Cs2Li2Te4Zr [No. 21]
functional: r2SCAN+rVV10
conduction-band effective mass: 1.30 m₀

BiLaS3 [No. 14]
functional: r2SCAN+rVV10
conduction-band effective mass: 1.30 m₀

zinc sulphide polytype 54R
functional: HSE06+SOC
conduction-band effective mass: 0.21 m₀
lab value: ZnS (hexagonal (C6v)): electron mass 0.28 m_e (single crystal)

Br2Cl2K2Mn [No. 71]
functional: r2SCAN+U+rVV10
conduction-band effective mass: 0.95 m₀

Pb2SiSe4 [P21/c]
functional: r2SCAN+rVV10
conduction-band effective mass: 0.49 m₀

Ba7Bi4O [No. 12]
functional: r2SCAN+rVV10
conduction-band effective mass: 1.20 m₀

F6H8N2NaV [No. 12]
functional: r2SCAN+U
conduction-band effective mass: 21.00 m₀

MgO13P3V3 [No. 4]
functional: r2SCAN+U
conduction-band effective mass: 8.50 m₀